Computed values

Within PBEsol, HfSnGeSiO8 (P-1) (remark: doubtful: it includes the strain energy of another functional's geometry) is found to have a Sn2GeSiO8–Hf2GeSiO8 mixing energy (C2/m endmembers as reference) of 9.249 meV per atom.